Q: What does DFT (r2SCAN) give for Nb14VSn in P4/mmm?
A: The DOS at EF is 1.12 per eV per atom.

Q: What does DFT (r2SCAN) give for RhFe3Nb2 in No. 194?
A: The DOS at EF is 1.01 per eV per atom.

Task: estimate the DFT (r2SCAN) result for TiZrCe2N5 in No. 36.
Answer: DOS at EF 0.50 per eV per atom

Q: What does DFT (r2SCAN) give for Y2PtSi in Amm2?
A: The DOS at EF is 0.54 per eV per atom.

Q: What does DFT (r2SCAN) give for ordered CaIn0.8Al0.2 in No. 123?
A: The DOS at EF is 0.43 per eV per atom.

Q: What does DFT (r2SCAN) give for LaPt3Ga6 in P21/m?
A: The DOS at EF is 0.32 per eV per atom.

Task: estimate the DFT (r2SCAN) result for InRh4Zr3 in No. 51.
Answer: DOS at EF 0.67 per eV per atom

Task: estimate the DFT (r2SCAN) result for Al3Ni2Ca in No. 191.
Answer: DOS at EF 0.63 per eV per atom

Task: estimate the DFT (r2SCAN) result for CaY2Si6 in P6/mmm.
Answer: DOS at EF 0.49 per eV per atom

Q: What does DFT (r2SCAN) give for PdY4Ge3 in No. 25?
A: The DOS at EF is 0.64 per eV per atom.

Task: estimate the DFT (r2SCAN) result for ThY2 in No. 166.
Answer: DOS at EF 1.12 per eV per atom

Q: What does r²SCAN+rVV10 give for CuMg2GeSe4 in I-42m?
A: The DOS at EF is 0.41 per eV per atom.